First-principles data

Formula & System & Method & Remark & Adsorption energy (negative if bound) [eV] \\
\hline
CO2 adsorbate on the (101) surface of α-cristobalite SiO2 bearing 2.4 Me3SiO– and 2.4 OH groups per nm² & associative (non-dissociative) adsorption at 0.61 nm⁻² & HSE06-D3//r2SCAN+rVV10 & not checked against measurements; one of several forms of this termination; at best metastable, as a reacted form is lower in r2SCAN+rVV10 & -0.35 \\